When Ti$_{2}$Ir$_{4}$CuGa (#123) is calculated with DFT (r2SCAN), the formation energy is -0.7 eV per atom.
We ran DFT (r2SCAN) on the (031) surface of Tm3Pt2Ga9 (Immm) and found that its work function is 3.9 eV.
When HfInB (#164) is calculated with r2SCAN+rVV10, the net magnetic moment is 0.0 μB per atom.
When KBa$_{2}$Ge$_{3}$SbSe (#12) is calculated with r2SCAN+rVV10, the formation energy is -0.9 eV per atom.
We ran r2SCAN+rVV10 on the Hg$_{3}$In$_{2}$Te$_{2}$O$_{12}$(201) surface (#201) (remark: may be polar) and found that its surface energy is 1.4 J/m².
We ran r2SCAN+rVV10 on RhBi6 (R-3m) and found that its calculated band gap is 0.0 eV.
We ran hybrid DFT (HSE06) on MgScInS$_{4}$ (#91) and found that its calculated band gap is 3.1 eV.
We ran DFT (r2SCAN) on Ti$_{33}$Ge$_{2}$Si$_{13}$ (#22) and found that its energy above competing phases is 39 meV/atom and its states at Fermi level is 0.55 per eV per atom.